Simulation summary

Compound, System, Functional, Remark, ¹⁷O quadrupole coupling C_Q (eQV_zz/h) [MHz], η_Q
amorphous InGaZnO4 of low density (5.53 g/cm³), "O atom (bonded to 1 In, 1 Ga and 1 Zn; 2.50 Å from the defect) at an O vacancy holding one H (charge -1; as H on metal; the missing O was bonded to 2 In and 1 Zn; nearest metals Zn at 1.7 Å, In at 1.7 Å, In at 2.3 Å, Zn at 3.2 Å and In at 3.3 Å)", r²SCAN, "such values missed their lab check; a learned potential made the glass; metals trap two of the electrons, and in HSE06 such forms are almost never as stable as charge +1", 5.54, 0.39